Calculated properties

Crystal & Space group & Case & Method & Remark & Result \\
\hline
rutile stannic oxide & P4_2/mnm & Al(Sn)-Nb(Sn) complex, charge +1, spin 1/2, about Cs symmetry, nucleus: Nb with 6 O at 1.89 to 2.08 Å, part of the defect, 4.69 Å from the atom with the most spin & PBEsol on HSE06 geometries & transition-metal guests' couplings missed their lab check & isotropic hyperfine parameter a(⁹³Nb) -1.23 MHz; dipolar ⁹³Nb hyperfine coupling T (A∥ = A_iso + 2T) 0.10 MHz \\
C substituting for Si close to the interface between Al2O3 and 4H-SiC(0001) & - & 3.4 Å into the 4H-SiC from interface 1, the Si face, (0001), of 4H-SiC against Al2O3, at a site bonded to 4 C & HISS & one site in one model; the same calculation in HSE06 missed its lab check & ε(+1/0) − E_VBM, 4H-SiC 0.00 eV \\